DFT results

At the r2SCAN level, the (11-20) surface of trigonal Cd2SrSb2 in P-3m1 (4.7 Å thin film) shows an ionization energy of 4.58 eV. According to PBE+D3(BJ), a neutral S vacancy in rhombohedral ordered GaSe0.5S0.5 in R3m (52-atom simulation cell) has a mean outward shift of the defect site's first shell of neighbours of -0.259 Å and a largest shift of a host atom of 0.294 Å. At the LDA level, CaZnBiF in P4/nmm shows a formation energy of -1.72 eV/atom. At the LDA level, the (100) surface of tetragonal SnSi4C3Ge2 in I-4m2 (6.9 Å thin film) shows a density of states within about 0.2 eV of the Fermi level of 0.227 states/eV per atom. According to MACE-MPA-0 (machine-learned potential), neutral interstitial O in tetragonal Rh3Pt5 in I4/mmm (supercell of 32 atoms, under platinum-rich conditions) has a formation energy of 1.38 eV. According to r2SCAN, a neutral native N interstitial in tetragonal HfSi5N8 in I-4 (28-atom simulation cell) has a net spin moment of the cell of 1 μB and a largest spin moment on one atom of 0.293 μB. Experimentally, undoped LiGaS2 (Pna21) has a band gap of 4.15 eV. According to HSE06@PBE, a neutral S vacancy (next to 3 Ga and 1 Li) in LiGaS2 in Pmn21 (32-atom cell) has a calculated widest gap near the Fermi level of 2.587 eV and a calculated gap between filled and empty levels of 2.587 eV. At the r2SCAN+D3(BJ) level, Bi2InSbTe6 in Pm shows a volume of 33.5 Å³/atom.